First-principles data

We ran rev-vdW-DF2 on the reaction dmbd* → CH3C(CH)C(CH2)CH3* + H* on Ru(0001) (dmbd: 2,3-dimethylbutadiene) and found that its C-H bond length in the transition state (breaking bond) is 1.56 Å, its absolute value of the transition-state imaginary frequency, frozen slab is 814 cm^-1, its net Bader charge of the adsorbate at the transition state is -0.61 e and its ZPE correction to E$_{a}$,fwd is -0.13 eV. When the CCHO + O → CCO + OH reaction with all species adsorbed on Mo(321) is calculated with rev-vdW-DF2, the C-H bond length in the transition state (breaking bond) is 1.56 Å, the d(H–O) at the transition state for the incipient bond is 1.19 Å, the absolute value of the transition-state imaginary frequency, frozen slab is 1314 cm^-1, the net Bader charge of the adsorbate at the transition state is -2.50 e and the ZPE correction to E$_{a}$,fwd is -0.15 eV. When CH$_{2}$CNH(ads) → CHCNH(ads) + H(ads) on the Rh(111) surface is calculated with rev-vdW-DF2, the C-H bond length in the transition state (breaking bond) is 1.59 Å, the absolute value of the transition-state imaginary frequency, frozen slab is 825 cm^-1, the net Bader charge of the adsorbate at the transition state is -0.39 e and the ZPE correction to E$_{a}$,fwd is -0.16 eV. We ran rev-vdW-DF2 on HCO(ads) → CO(ads) + H(ads) on the Ir(211) surface (remark: the saddle is mainly another motion than the bond's breaking) and found that its C-H bond length in the transition state (breaking bond) is 1.15 Å, its absolute value of the transition-state imaginary frequency, frozen slab is 172 cm^-1, its net Bader charge of the adsorbate at the transition state is -0.12 e and its ZPE correction to E$_{a}$,fwd is -0.07 eV. When CHNH* → CNH* + H* on the Si-terminated C54-TiSi$_{2}$(111) surface is calculated with rev-vdW-DF2, the C-H bond length in the transition state (breaking bond) is 1.74 Å, the absolute value of the transition-state imaginary frequency, frozen slab is 960 cm^-1, the net Bader charge of the adsorbate at the transition state is -2.12 e and the ZPE correction to E$_{a}$,fwd is -0.19 eV.